DFT results

When Sb on Se's site in free-standing monolayer GaSe is calculated with r2SCAN+rVV10 (remark: not checked against measurements), the E_f (q = 0) vs. solid Sb and solid Se is 2.38 eV.